With HSE06 on r²SCAN geometries, we obtain for a Ga atom (bonded to 4 O; 2.90 Å from the defect) at an O vacancy (charge +2; the missing O was bonded to 1 Ga and 2 Zn; nearest metals Zn at 2.3 Å, Zn at 2.6 Å, Ga at 2.9 Å, Zn at 3.1 Å and Zn at 3.1 Å) in non-crystalline Ga-Zn oxide of metal composition Ga:Zn = 1:2 (remark: such values missed their lab check; a learned potential made the glass) a ⁷¹Ga quadrupole coupling constant (C_Q) of 27.8 MHz.

With r2SCAN, we obtain for a Ga atom (bonded to 4 O; 3.04 Å from the defect) at an O vacancy (charge 0; the missing O was bonded to 3 Ga; nearest metals Ga at 1.6 Å, Ga at 1.7 Å, Ga at 2.1 Å, Zn at 2.8 Å and Ga at 3.0 Å) in amorphous Ga-Zn oxide (Ga:Zn = 5:1) (remark: such values missed their lab check; a learned potential made the glass) a ⁷¹Ga quadrupole coupling constant (C_Q) of 17.4 MHz and an EFG asymmetry parameter η of 0.22.

Calculations on a Ga atom (bonded to 5 O at 1.89 to 1.99 Å) in a-In–Ga–Zn–O with cation ratio In:Ga:Zn = 2:3:1 (no defects, quench #3) with HSE06 on r²SCAN geometries (remark: such values missed their lab check; a learned potential made the glass) yield a ⁷¹Ga quadrupole coupling constant (C_Q) of 23.7 MHz.

With LAK on r²SCAN geometries, we obtain for a Ga atom (bonded to 5 O; 3.64 Å from the defect) at interstitial H (charge -1; as H on metal; nearest metals Ga at 1.6 Å, Zn at 2.1 Å, Zn at 2.8 Å, Ga at 2.9 Å and Zn at 3.5 Å) in non-crystalline Ga-Zn oxide of metal composition Ga:Zn = 2:1 (remark: such values missed their lab check; a learned potential made the glass; usually not the lowest form at this charge; includes a lasting rearrangement of the glass) a ⁷¹Ga quadrupole coupling constant (C_Q) of 25.0 MHz.

With r2SCAN, we obtain for a Ga atom (bonded to 4 O; to 5 O without the defect; 1.73 Å from the defect) at an O vacancy (charge 0; the missing O was bonded to 3 Ga; nearest metals Ga at 1.6 Å, Ga at 1.7 Å, Ga at 1.8 Å, Ga at 3.2 Å and Ga at 3.4 Å) in glassy Ga2O3 (remark: such values missed their lab check; a learned potential made the glass) a ⁷¹Ga quadrupole coupling constant (C_Q) of 12.6 MHz and an EFG asymmetry parameter η of 0.67.

With r2SCAN, we obtain for a Ga atom (neighbours O at 1.81, 1.82 and 1.90 Å; H at 1.62 Å; nearest metal Ga at 3.15 Å; 1.62 Å from the defect) at an O vacancy holding one H (charge +1; as H on metal; the missing O was bonded to 2 In and 1 Ga; nearest metals Ga at 1.7 Å, In at 2.1 Å, In at 2.3 Å, Ga at 3.4 Å and Ga at 3.5 Å) in non-crystalline In-Ga oxide of metal composition In:Ga = 1:2 (remark: such values missed their lab check; a learned potential made the glass) a ⁷¹Ga quadrupole coupling constant (C_Q) of 14.4 MHz and an EFG asymmetry parameter η of 0.85.

Calculations on a Ga atom (bonded to 4 O; 2.67 Å from the defect) at interstitial H (charge -1; as a hydroxyl; nearest metals Ga at 2.5 Å, Zn at 2.5 Å, Ga at 2.5 Å, Ga at 2.5 Å and Ga at 2.7 Å) in a-In–Ga–Zn–O with cation ratio In:Ga:Zn = 1:4:1 with r2SCAN (remark: such values missed their lab check; a learned potential made the glass; metals trap two of the electrons, and in HSE06 such forms are almost never as stable as charge +1; includes a lasting rearrangement of the glass) yield a ⁷¹Ga quadrupole coupling constant (C_Q) of 16.1 MHz and an EFG asymmetry parameter η of 0.29.

Calculations on a Ga atom (bonded to 4 O at 1.84 to 1.90 Å) (the lower in coupling of 2 such) in non-crystalline In-Ga oxide of metal composition In:Ga = 1:5 (no defects, quench #5) with r2SCAN (remark: such values missed their lab check; a learned potential made the glass) yield a ⁷¹Ga quadrupole coupling constant (C_Q) of -17.1 MHz and an EFG asymmetry parameter η of 0.48.

Calculations on a Ga atom (bonded to 4 O at 1.80 to 1.89 Å) in non-crystalline In-Ga oxide of metal composition In:Ga = 3:1 (no defects, quench #5) with r2SCAN (remark: such values missed their lab check; a learned potential made the glass) yield a ⁷¹Ga quadrupole coupling constant (C_Q) of 21.5 MHz and an EFG asymmetry parameter η of 0.78.

Calculations on a Ga atom (bonded to 4 O at 1.81 to 1.94 Å) in amorphous In-Ga-Zn oxide (In:Ga:Zn = 1:2:1) (defect-free, quenched sample 5) with HSE06 on r²SCAN geometries (remark: such values missed their lab check; a learned potential made the glass) yield a ⁷¹Ga quadrupole coupling constant (C_Q) of 25.5 MHz.

Calculations on a Ga atom (bonded to 5 O; 3.36 Å from the defect) at an O vacancy (charge 0; the missing O was bonded to 2 In and 2 Ga; nearest metals Ga at 1.6 Å, In at 2.1 Å, Ga at 2.2 Å, In at 2.4 Å and Ga at 3.4 Å) in non-crystalline In-Ga oxide of metal composition In:Ga = 2:1 with r2SCAN (remark: such values missed their lab check; a learned potential made the glass; the structure isn't a minimum in HSE06) yield a ⁷¹Ga quadrupole coupling constant (C_Q) of 7.5 MHz and an EFG asymmetry parameter η of 0.57.

With LAK on r²SCAN geometries, we obtain for a Ga atom (with a share of the trapped electrons; neighbours O at 1.81, 1.84 and 1.87 Å; nearest metal In at 2.65 Å; 2.96 Å from the defect) at interstitial H (charge -1; as a hydroxyl; nearest metals Zn at 2.5 Å, Zn at 2.7 Å, Zn at 2.8 Å, Zn at 2.8 Å and Ga at 3.0 Å) in amorphous In-Ga-Zn oxide (In:Ga:Zn = 1:1:4) (remark: such values missed their lab check; a learned potential made the glass; metals trap two of the electrons, and in HSE06 such forms are almost never as stable as charge +1) a ⁷¹Ga quadrupole coupling constant (C_Q) of 15.6 MHz and an EFG asymmetry parameter η of 0.80.

Calculations on a Ga atom (bonded to 4 O; 3.34 Å from the defect) at an O vacancy holding one H (charge +1; as H on metal; the missing O was bonded to 2 Ga and 1 Zn; nearest metals Ga at 1.8 Å, Ga at 1.9 Å, Zn at 2.6 Å, Zn at 2.9 Å and Ga at 3.3 Å) in amorphous Ga-Zn oxide (Ga:Zn = 1:1) with r2SCAN (remark: such values missed their lab check; a learned potential made the glass) yield a ⁷¹Ga quadrupole coupling constant (C_Q) of 30.7 MHz and an EFG asymmetry parameter η of 0.52.

Calculations on a Ga atom (bonded to 4 O; 3.90 Å from the defect) at an O vacancy holding two H (charge 0; as two H on metals; the missing O was bonded to 1 In, 1 Ga and 1 Zn; nearest metals Ga at 1.8 Å, Zn at 1.9 Å, In at 2.2 Å, Ga at 3.2 Å and Ga at 3.5 Å) in a-In–Ga–Zn–O with cation ratio In:Ga:Zn = 3:2:1 with LAK on r²SCAN geometries (remark: such values missed their lab check; a learned potential made the glass) yield a ⁷¹Ga quadrupole coupling constant (C_Q) of 21.9 MHz.

Calculations on a Ga atom (bonded to 4 O; 2.73 Å from the defect) at an O vacancy holding one H (charge -1; as H on metal; the missing O was bonded to 3 Ga; nearest metals Ga at 1.7 Å, Ga at 2.0 Å, Ga at 2.2 Å, Ga at 3.0 Å and Zn at 3.3 Å) in a-InGaZnO4 obtained at a quenching rate of 3 K ps⁻¹ with r2SCAN (remark: such values missed their lab check; a learned potential made the glass; metals trap two of the electrons, and in HSE06 such forms are almost never as stable as charge +1) yield a ⁷¹Ga quadrupole coupling constant (C_Q) of 24.0 MHz and an EFG asymmetry parameter η of 0.69.

Calculations on a Ga atom (bonded to 4 O; 2.55 Å from the defect) at interstitial H (charge -1; as H on metal; nearest metals Zn at 1.6 Å, In at 1.9 Å, Ga at 2.5 Å, Ga at 3.0 Å and Ga at 3.4 Å) in amorphous In-Ga-Zn oxide (In:Ga:Zn = 1:1:2) with r2SCAN (remark: such values missed their lab check; a learned potential made the glass; usually not the lowest form at this charge; includes a lasting rearrangement of the glass) yield a ⁷¹Ga quadrupole coupling constant (C_Q) of -13.3 MHz and an EFG asymmetry parameter η of 0.40.